We ran PBE on BaCaHf2O6 [P4/mmm] (remark: doubtful: it includes the strain energy of another functional's geometry) and found that its formation energy is -3.4 eV per atom. We ran MACE-MPA-0 (machine-learned potential) on CaSnSe2 [R-3m] and found that its V/N is 28 Å^3/atom.